First-principles data

According to rev-vdW-DF2, the reaction Rh(C2H4)2(Cp)* → Rh(C2H4)2* + (Cp)* on Rh(111) precovered with 5.1 O per nm² (slab area 1.57 × 10⁻¹⁴ cm² per cell) (remark: this method missed its lab check on clean surfaces' barriers; only an estimate, as no saddle converged) has an activation energy (Ea) relative to the adsorbed reactant state of 1.00 eV.

At the optB88-vdW//rev-vdW-DF2 level, the reaction Al(iPr-amd)Cl2* → Al(iPr-amd)Cl* + Cl* on Al/Cu-terminated θ-CuAl2(101) (iPr-amd: N,N'-diisopropylacetamidinate) (remark: the same calculation in rev-vdW-DF2 missed its lab check) shows an activation energy (Ea) relative to the adsorbed reactant state of 0.10 eV and an apparent activation barrier, referenced to the gas-phase reactant of -1.14 eV.

According to optB88-vdW//rev-vdW-DF2, bond scission in SiF₂CH₃* to give CH₃* and SiF₂* on NiSi(010) with a mixed Ni–Si termination (axis convention b < a < c) (remark: the same calculation in rev-vdW-DF2 missed its lab check) has an activation energy (Ea) relative to the adsorbed reactant state of 0.97 eV.

At the r2SCAN+rVV10//rev-vdW-DF2 level, Hf(NH₂)(HI)I₃* → Hf(NH₂)I₃* + HI* on Hf/N-terminated HfN(100) (remark: the same calculation in rev-vdW-DF2 missed its lab check; freeing the products takes more than this barrier; only an estimate, as no saddle converged; a reactant or product has no intact minimum) shows an activation energy (Ea) relative to the adsorbed reactant state of 0.19 eV.

According to rev-vdW-DF2, the reaction HCl* → Cl* + H* on Ni-terminated δ-Ni2Si(100) (axes b < a < c) precovered with 3.8 SiCl per nm² (1.05 nm² cell) (remark: this method missed its lab check on clean surfaces' barriers) has an activation energy (Ea) relative to the adsorbed reactant state of 0.10 eV and an activation barrier for the back reaction starting from separately adsorbed products of 0.81 eV.

According to RPBE//rev-vdW-DF2, CH₃OH* → CH₃* + OH* on N(CH₃)₂/Mo(321) (N(CH₃)₂ precoverage = 3.6 nm⁻²) (slab area 1.11 × 10⁻¹⁴ cm² per cell) (remark: the reactant is unbound in this method, so this means little) has an activation energy (Ea) relative to the adsorbed reactant state of 0.88 eV.

At the r2SCAN+rVV10//rev-vdW-DF2 level, the reaction H2* → 2 H* on Al-terminated Al3Ti(110) precovered with 11.4 Cl per nm² (1.4 nm² cell) (remark: the same calculation in rev-vdW-DF2 missed its lab check on clean surfaces' barriers; the surface itself rearranges; an adsorbed state may be short-lived; the layer has a lower arrangement that the search missed; the barrier may be far too high, as the path may not begin at the reactant's lowest pose; may include a further rebuilding of the surface; a lower path may have been missed; DFT didn't follow the whole path) shows an activation energy (Ea) relative to the adsorbed reactant state of 0.70 eV.

According to optB88-vdW//rev-vdW-DF2, the reaction NO* → N* + O* on Si/Ti-terminated C54-TiSi2(131) (axes a < b < c) (remark: the same calculation in rev-vdW-DF2 missed its lab check) has an activation energy (Ea) relative to the adsorbed reactant state of 0.31 eV.

At the optB88-vdW//rev-vdW-DF2 level, the dissociation of adsorbed RuOF₄ into adsorbed RuOF₃ and F on Si-precovered Ru(0001) (11.8 Si atoms per nm²) (slab area 1.02 × 10⁻¹⁴ cm² per cell) (remark: the same calculation in rev-vdW-DF2 missed its lab check on clean surfaces' barriers; the surface itself rearranges; an adsorbed state may be short-lived; it may split as it lands; the layer has a lower arrangement that the search missed; further bonds break past the saddle) shows an activation energy (Ea) relative to the adsorbed reactant state of 0.06 eV.

According to RPBE//rev-vdW-DF2, the surface dissociation step N(CH₃)₂* + * → CH₃NCH₂* + H* on Al/Ru-terminated RuAl(110) has an activation energy (Ea) relative to the adsorbed reactant state of 0.33 eV.

At the r2SCAN+rVV10//rev-vdW-DF2 level, the surface reaction cyclo[CCHCHCHCHCH](ads) → cyclo[CCCHCHCHCH](ads) + H(ads) on Ti₅Si₃(0001) with mixed Si/Ti termination (remark: the same calculation in rev-vdW-DF2 missed its lab check; run without spin, with rev-vdW-DF2's change with spin added; the program warned about an electronic state) shows an activation energy (Ea) relative to the adsorbed reactant state of 0.62 eV.

At the optB88-vdW//rev-vdW-DF2 level, the reaction Mo((CH3)3CN)2(N(CH3)2)2* → Mo(CH3C(CH2)(CH3)N)((CH3)3CN)(N(CH3)2)2* + H* on Si-terminated tetragonal MoSi2(112) precovered with 4.8 Cl per nm² (slab area 1.65 × 10⁻¹⁴ cm² per cell) (remark: the same calculation in rev-vdW-DF2 missed its lab check on clean surfaces' barriers; the surface itself rearranges; the layer rearranges into a higher form than its reference, and a lower one may exist) shows an activation energy (Ea) relative to the adsorbed reactant state of 2.08 eV and an apparent activation barrier, referenced to the gas-phase reactant of 0.21 eV.

According to optB88-vdW//rev-vdW-DF2, the reaction TiI4* → TiI3* + I* on Al-terminated γ-TiAl(110) precovered with 8.8 CH3 per nm² (slab area 1.37 × 10⁻¹⁴ cm² per cell) (remark: the same calculation in rev-vdW-DF2 missed its lab check on clean surfaces' barriers; the surface itself rearranges; the layer rearranges into a lower form than its reference; the layer has a lower arrangement that the search missed; counts from the reactant's rearranged layer; the search may have missed a lower arrangement of the layer; may include a further rebuilding of the surface; the layer is metastable; DFT didn't follow the whole path) has an activation energy (Ea) relative to the adsorbed reactant state of 0.51 eV.

At the r2SCAN+rVV10//rev-vdW-DF2 level, the reaction Pt(CH3)3(Cp)* → Pt(CH2)(CH3)2(Cp)* + H* on Pt(111) (remark: the same calculation in rev-vdW-DF2 missed its lab check) shows an activation energy (Ea) relative to the adsorbed reactant state of 0.90 eV and an apparent activation barrier, referenced to the gas-phase reactant of -0.76 eV.

According to rev-vdW-DF2, CH₃OH* → CH₂OH* + H* on η2-CuAl(001) (Al/Cu-terminated, axis convention b < c < a) (remark: this method missed its lab check) has an activation energy (Ea) relative to the adsorbed reactant state of 1.49 eV and an apparent activation barrier, referenced to the gas-phase reactant of 0.51 eV.

According to r2SCAN+rVV10//rev-vdW-DF2, the surface dissociation step SiH₂I* + * → SiHI* + H* on Co/Si-terminated CoSi₂(110) (remark: the same calculation in rev-vdW-DF2 missed its lab check) has an activation energy (Ea) relative to the adsorbed reactant state of 0.04 eV.